{"formula": "gaseous Fe(O2CH)", "case": "name: (formato)iron", "xc": "ωB97M-V//ωB97X-D3(BJ)", "remark": "not checked against measurements", "anion vertical detachment energy [eV]": 1.54}
{"formula": "gaseous InMe3(NMe3)", "case": "name: trimethyl(trimethylamine)indium", "xc": "r²SCAN-D4//ωB97X-D3(BJ)", "remark": "not checked against measurements; the ion is at best metastable", "anion vertical detachment energy (the anion is in loosely held pieces) [eV]": 1.13}